DFT results

DFT-HSE06 run on strontium platinum hafnium oxide (Sr2PtHfO6) [Fm-3m] finished: computed band gap = 3.7 eV